Simulation summary

DFT (r2SCAN) gives Ba₂B₂O₅ [P2₁/c, No. 14] an electron density of states mass of 0.53 m_e, an effective density of conduction states at 300 K of 9.6e+18 per cm³, a distance to the next conduction band of 0.26 eV, a hole mass of 9.0 m_e, a hole density of states mass of 12 m_e and an effective density of valence states at 300 K of 9.9e+20 per cm³.
r²SCAN+SOC predicts that Cd₂(HF₂)(PF₆)F₂ [P-1, No. 2] has a valence spin splitting of 0.00 meV, a valence spin splitting coefficient α of 0.00 eV Å, a conduction spin splitting of 0.00 meV and a conduction spin splitting coefficient α of 0.00 eV Å.
r²SCAN+rVV10 predicts that BaPtAuBiSb [P2₁/m, No. 11] has a quadrupole coupling size (Bi) of 320 MHz, a highest NQR line (Bi) of 53.3 MHz, a field gradient Vzz (Sb) of -3.48 ×10²¹ V/m², a field gradient's asymmetry (Sb) of 0.02, a quadrupole coupling size (Sb) of 45.7 MHz and a highest NQR line (Sb) of 13.7 MHz.
r²SCAN+rVV10 shifted to the HSE06 gap predicts that Li3PaBr2Cl6 [C2/m] has a refractive index at long wavelengths of 1.86, an electronic permittivity of 3.46, a refractive index at 589 nm of 1.94, a birefringence at long wavelengths of 0.043, a birefringence at 589 nm of 0.051 and an onset of direct absorption at 1 per μm of 2.66 eV.
DFT (r2SCAN) predicts that CrRh2Ir5 [I4/mmm] has an electrons per atom (filled shells, Cr 3d) of 5.0, a band centre from the Fermi level (filled shells, Cr 3d) of -2.53 eV, an electrons per atom (filled shells, Rh 4d) of 8.2, a band centre from the Fermi level (filled shells, Rh 4d) of -3.25 eV, an electrons per atom (filled shells, Ir 5d) of 7.8 and a band centre from the Fermi level (filled shells, Ir 5d) of -3.76 eV.
hybrid DFT (HSE06) predicts that Rb₂AgBi [Cmcm, No. 63] has a calculated least direct gap of 1.42 eV, a calculated band gap with spin-orbit coupling of 1.00 eV and a calculated least direct gap with spin-orbit coupling of 1.28 eV.
hybrid DFT (HSE06) predicts that BiNiIrO₆ [P4₂nm, No. 102] has a calculated band gap of 1.30 eV.
r²SCAN+rVV10 predicts that K3Y2USe6 [C2/m] has a nearest neighbours (Y–Se) of 2.89 Å, a nearest neighbours (U–Se) of 2.95 Å and a nearest neighbours (K–Se) of 3.24 Å.